Calculated properties

CH₃NHCH* → CH₃NHC* + H* on Co(0001) was studied in optB88-vdW//rev-vdW-DF2 (remark: the same calculation in rev-vdW-DF2 missed its lab check), where its forward activation barrier from the adsorbed reactant equals 0.16 eV.
The reaction Mo(PhEt)2 → C16H19Mo* + H* (by C-H scission; Mo(PhEt)2 = bis(ethylbenzene)molybdenum) at a full inhibitor layer of ethanol (bound by EtOH → C2H5O* + ½ H2; 5.9 per nm²) on bare Mo(110) surface (1.54 nm² supercell, gas pressure 10 Pa) was studied in transition-state theory on r2SCAN+rVV10 (remark: not checked against measurements; an unconfirmed saddle; with estimated vibrations), where its Arrhenius activation energy at 250 °C, relative to the adsorbed state equals 0.78 eV, its log10(A / s⁻¹) for the reaction from the adsorbed state at 250 °C equals 12.5, its log10(k/s⁻¹) from the adsorbed state at 250 °C equals 4.9, its log10 of the rate constant of the reverse reaction in s⁻¹ at 250 °C equals 3.0 and its log10 γ (γ = reaction probability per collision) at 250 °C equals -9.8.
Within RPBE//r2SCAN+rVV10, the reaction HBr(g) → Br(surface) + 1/2 H2(g) on initially bare Ge(100), with buckled dimers (p(2×2)), after adsorbing 12.5 Br per nm² (1.28 nm² cell) (remark: r2SCAN+rVV10 missed its lab check on metals; a rebuilt layer, which a real surface needn't reach) is found to have an average ΔE of reaction over the coverage range from zero to the present coverage of -0.47 eV.
An In atom (bonded to 6 O; 2.89 Å from the defect) at interstitial H (charge -1; as a hydroxyl; nearest metals Zn at 2.5 Å, Zn at 2.6 Å, Zn at 2.6 Å, In at 2.9 Å and In at 2.9 Å) in amorphous In-Ga-Zn oxide (In:Ga:Zn = 5:1:3) was studied in HSE06 on r2SCAN geometries (remark: such values missed their lab check, which had only other elements; a learned potential made the glass; metals trap two of the electrons, and in HSE06 such forms are almost never as stable as charge +1; includes a lasting rearrangement of the glass), where its ¹¹⁵In quadrupolar coupling constant C_Q equals 145 MHz.
An O atom (bonded to 1 In and 2 Ga at 1.82 to 2.12 Å) in amorphous In-Ga-Zn-O (In:Ga:Zn = 2:2:1) (quenched sample no. 5, free of defects) was studied in HSE06 on r2SCAN geometries (remark: such values missed their lab check; a learned potential made the glass), where its ¹⁷O quadrupole coupling constant (C_Q) equals 4.66 MHz.
Within PBEsol + Boltzmann transport with a constant mean free path, Sc3OsC4 in Immm (r2SCAN structure, axes a < b < c) (remark: the same calculation in r2SCAN missed its lab check; the mean Hall coefficient's sign depends on the scattering that is assumed; so anisotropic that a polycrystal's value can lie far from the mean) is found to have an ordinary low-field Hall coefficient RH for B ∥ a at 295 K (negative for electrons) of -0.192 ×10⁻¹⁰ m³/C, a low-field Hall coefficient R0 for H ∥ b at T = 295 K of -1.84 ×10⁻¹⁰ m³/C, a low-field ordinary Hall coefficient RH at 295 K for B ∥ c of -1.33 ×10⁻¹⁰ m³/C and a directional mean of the ordinary Hall coefficient for ωcτ ≪ 1 at 295 K (RH < 0 for electrons) of -1.12 ×10⁻¹⁰ m³/C.
Within PBE0-D3(BJ)//ωB97X-D3(BJ), the reactant complex (RC) for the abstraction ZrF₄(g) + CH₃(g) → ZrF₃(g) + CH₃F(g) (doublet state) (remark: not checked against measurements) is found to have an enthalpy relative to the separated reactants at 298 K of -18.2 kJ mol⁻¹.
Within PBE0-D3(BJ)//ωB97X-D3(BJ), the gas-phase dissociation iBu → Me2C=CH2 + H (parent molecule: isobutyl radical) (remark: not checked against measurements) is found to have a bond dissociation energy at 0 K of 1.34 eV.
Within ωB97M-V//ωB97X-D3(BJ), gaseous TiHCl2 (name: dichlorohydridotitanium) is found to have a Ti 3d character of the vertically ionized orbital of 76 %, a Ti 4s character of the vertically ionized orbital of 13 %, a contribution from outside the free atoms' occupied shells to the orbital emptied by vertical ionisation of 6 % and an RMS radius of the orbital vacated by vertical ionization of 1.2 angstrom.
a free-standing (110) film of 6 cation layers cut from tetragonal (P42/nmc) ZrO2 (indexed on a 3.6 × 3.6 × 5.2 Å cell, with 2 HF taken up on each face per 26 Å² cell) was studied in HSE06 on r2SCAN+rVV10 geometries (remark: not checked against measurements), where its surface formation energy (mean of both faces, relative to the crystal and free HF at 0 K) equals -0.92 J/m², its energy with respect to the bulk monoclinic (P21/c) phase and isolated HF at 0 K equals -158.4 meV per cation, its total energy of the corresponding bulk phase relative to the bulk m-phase (P21/c) equals 95.3 meV per cation and its adsorption energy per HF relative to the bare film (negative if favorable) equals -2.234 eV.
Within harmonic transition-state theory on optB88-vdW//rev-vdW-DF2, the reaction Ti(NH)Br3* → Ti(HBr)NBr2* on N/Ti-terminated TiN(100) (remark: the same calculation in rev-vdW-DF2 missed its lab check on barriers; a bond is so stretched that an adsorbate may be little more than its pieces) is found to have a log10(k_−1/s⁻¹), reverse step, T = 300 °C of 11.0.
Al_Si in 3C-silicon carbide in F4̄3m, #216 (charge state -1, free-carrier scattering neglected, defect concentration 1 × 10²⁰ cm⁻³) was studied in HSE06 (partly with r2SCAN force constants) + T-matrix and Boltzmann transport (remark: the same calculation in r2SCAN missed its lab check on dopants that give free carriers), where its lattice thermal conductivity at 300 K with defect scattering from the mass difference only equals 540 W/mK.
An O atom (bonded to 4 In; 2.82 Å from the defect) at interstitial H (charge -1; as a hydroxyl; nearest metals In at 2.6 Å, In at 2.7 Å, In at 2.8 Å, In at 2.9 Å and In at 2.9 Å) in In₂O₃ in the amorphous phase was studied in r2SCAN meta-GGA (remark: not checked against measurements; a learned potential made the glass; it may ionize in a larger cell; metals trap two of the electrons, and in HSE06 such forms are almost never as stable as charge +1; includes a lasting rearrangement of the glass; without the cell's charged background, about 0.2 eV higher per unit of positive charge; with the core hole its sign may differ), where its O 1s binding energy shift in the initial-state approximation, relative to the O mean in the pristine film equals 0.01 eV and its O 1s binding energy shift in the initial-state approximation, relative to the same atom without the defect equals 0.15 eV.
Within ωB97M-V//ωB97X-D3(BJ), the gas-phase EI fragmentation SnH₂(SiH₃) + e⁻ → [SnH(SiH₃)]⁺ (rearrangement ion) + H + 2e⁻ (remark: not checked against measurements) is found to have a thermochemical reaction threshold ΔE(0 K) of 9.48 eV.
Within LAK on r2SCAN geometries, an O atom (bonded to 2 In, 1 Ga and 1 Zn; 3.63 Å from the defect) at an O vacancy (charge +2; the missing O was bonded to 2 In and 1 Ga; nearest metals Ga at 2.2 Å, In at 2.5 Å, In at 2.6 Å, Ga at 3.1 Å and In at 3.4 Å) in amorphous In-Ga-Zn-O (In:Ga:Zn = 1:4:1) (remark: such values missed their lab check; a learned potential made the glass) is found to have a ¹⁷O quadrupole coupling constant (C_Q) of -3.18 MHz.
polar orthorhombic (Pca21) Hf₀.₅Zr₀.₅O₂ with La on 6.25% of the cation sites and compensating vacancies on 1.56% of the O sites ((001) film with εxx = εyy = -3% in the film plane, one Hf₁₅Zr₁₅La₂O₆₃ SQS supercell, all polar units switched together via the tetragonal phase) was studied in r2SCAN meta-GGA (remark: not checked against measurements; the tetragonal structure is distorted), where its activation barrier for ferroelectric switching equals 66.5 meV per formula unit, its energy of the polarization-reversed state with respect to the starting state, for a fixed dopant arrangement equals 51.5 meV per formula unit and its Ps = ΔP/2 along the c axis equals 54.1 μC cm⁻².
Within transition-state theory on optB88-vdW//r2SCAN+rVV10, the reaction HfCl4 → HfCl3* + Cl* at a full inhibitor layer of 2,2,6,6-tetramethyl-3,5-heptanedione (enol) (bound by Hthd → C11H19O2* + ½ H2; 1.3 per nm²), less one molecule per cell, on bare W(110) surface (1.48 nm² supercell, gas pressure 10 Pa) (remark: not checked against measurements; the product can fall back, so it assumes a further step that takes 1 s; with estimated vibrations) is found to have a log10(net TOF / s⁻¹) at 150 °C, without competing reactions of -2.0, a log10(net TOF / s⁻¹) at 250 °C, without competing reactions of -1.5 and a log10(net TOF / s⁻¹) at 350 °C, without competing reactions of -1.2.
Within DFT-LDA, HfO₂ in the monoclinic P21/c phase with cation-site fractions of 12.5% Al and 6.25% Ti and a compensating O-site vacancy fraction of 3.12% (stress-free, Hf₂₆Al₄Ti₂O₆₂ SQS supercell, one configuration) (remark: not checked against measurements) is found to have a one third of the trace of the optical dielectric tensor of 4.88.
Within HSE06 on r2SCAN+rVV10 geometries, wurtzite Al₀.₇₅Sc₀.₂₅N with substitutional Zn on 6.25% of cations, charge-compensated by N vacancies on 2.08% of the N sublattice (cell relaxed to zero stress, single Al₃₃Sc₁₂Zn₃N₄₇ SQS, all units switched together via the layered hexagonal phase) (remark: not checked against measurements) is found to have an activation barrier for ferroelectric switching of 121.3 meV per formula unit.
fcc Rh(111) under a thin melt-quenched SiO2 layer (layer of 39 atoms per nm², mean of 2 samples, 100 Å² surface cell) was studied in LAK + Boltzmann transport (remark: the same calculation in r2SCAN missed its lab check; a learned potential made the layer), where its complement of the specularity parameter, 1 - p (0 for specular scattering) equals 0.922 and its one surface's contribution to (ρ − ρ0)d in a thick film equals 4.77 μΩ cm nm.
Within r2SCAN+rVV10, atomic N adsorbed on bare Si0.5Ge0.5(100), with buckled dimers (p(2×2)) (coverage 0.82 per nm²) (remark: the gap nearly closes, so it's sensitive to the cell and method; one random arrangement of the alloy; a bond of the surface opens) is found to have a min. d(N–Si), adsorbate N to surface Si of 1.71 angstrom.
Within r2SCAN meta-GGA, InGaZnO₄ (R3m) doped with antimony to 7.7×10²⁰ atoms/cm³ (6.25% of the indium sites) (crystal with Ga and Zn in separate layers, periodic array of neutral dopants, at the undoped r2SCAN lattice, site symmetry 3m) (remark: not checked against measurements) is found to have an avg. NN bond length at the Sb atom of 2.251 angstrom, a shortest distance from Sb to an atom in its first coordination shell of 2.203 angstrom, a longest first-neighbour distance around the antimony atom of 2.299 angstrom, an off-site displacement of the antimony atom of 0.14 angstrom and a ⟨dNN⟩ of the replaced atom in the pure host of 2.188 angstrom.
Within harmonic transition-state theory on RPBE//rev-vdW-DF2, the elementary step SiClI₂* + * → SiClI* + I* on tetragonal MoSi₂(112) with Si termination is found to have a log10 of the forward rate coefficient in s⁻¹ at 200 °C of 11.8, a log10 of the forward rate coefficient in s⁻¹ at 300 °C of 11.9, a log10 of the forward rate coefficient in s⁻¹ at 400 °C of 11.9 and a 300 °C reverse rate constant per site at unit coverages, log10(k/s⁻¹) of 6.7.
the gas-phase dissociative ionization e⁻ + BMe2F → BMe2⁺ + F + 2 e⁻ was studied in CCSD(T)//ωB97X-D3(BJ) (remark: not checked against measurements), where its thermochemical reaction threshold ΔE(0 K) equals 13.38 eV.